At the HSE level, Ag2HgGeSSe3 in Cm, no. 8 shows a computed largest gap near E_F of 0.754 eV and a computed energy gap between occupied and unoccupied states of 0.754 eV.
According to HISS, SrPdBi2O6 in R3, no. 146 has a computed largest gap near E_F of 3.035 eV and a computed energy gap between occupied and unoccupied states of 3.035 eV.
At the GGA-PBEsol level, N substituting for O (site 4 of 4) in SrCaSn2O6 in Pmn2_1, no. 31 (sublattice concentration 1/24) (remark: doubtful: the cell isn't fully relaxed) shows a computed largest gap near E_F of 1.168 eV and a computed energy gap between occupied and unoccupied states of 0.390 eV.
According to HSE, neutral interstitial Li in rubidium metaarsenite (RbAsO2) in Pbcm, no. 57 (32 atoms per supercell) has a computed largest gap near E_F of 3.557 eV, a computed energy gap between occupied and unoccupied states of 0.864 eV, a net spin magnetization integrated over the cell of 1 Bohr magnetons and a highest spin moment of any atom of 0.152 Bohr magnetons.
At the HSE level, the neutral Ta vacancy in TaVO5 in Pmc2_1, no. 26 (28 atoms per supercell) (remark: doubtful) shows a computed largest gap near E_F of 0.826 eV.
At the SOGGA level, Sn substituting for vanadium in Rb2CuVS4 in Fddd, no. 70 (sublattice concentration 1/4) shows a computed largest gap near E_F of 1.197 eV and a computed energy gap between occupied and unoccupied states of 0.000 eV.
At the LDA level, Se substituting for Mg in magnesium cyanamide (MgCN2) in R-3m, no. 166 (6.25% Se-doped) shows a computed largest gap near E_F of 1.933 eV and a computed energy gap between occupied and unoccupied states of 1.933 eV.
At the HSE level, tantalum mononitride (TaN) in I4_1md, no. 109 shows a computed largest gap near E_F of 1.013 eV and a computed energy gap between occupied and unoccupied states of 1.013 eV. In experiments on TaN (ε, hexagonal B35), the band gap is 0 eV (a metal, no gap).
According to GGA-PBEsol, a neutral Cd vacancy (site 4 of 4) in CdZnTe2 in P1 (32-atom cell) has a computed largest gap near E_F of 0.933 eV and a computed energy gap between occupied and unoccupied states of 0.000 eV.
At the HSE level, a neutral K vacancy (site 2 of 2) in K2SnHfSe4 in P2/m (32-atom cell) shows a computed largest gap near E_F of 0.620 eV and a computed energy gap between occupied and unoccupied states of 0.000 eV.
At the r2SCANh level, CdIn2S2Se2 in C2, no. 5 shows a computed largest gap near E_F of 2.192 eV and a computed energy gap between occupied and unoccupied states of 2.192 eV. Measurements on CdIn2S2Se2 (phase not stated) find a band gap of 1.95 eV (298 K).
According to HSEsol, Ge substituting for As in a sheet of AsP (12.5% Ge-doped) (remark: doubtful) has a computed largest gap near E_F of 1.108 eV.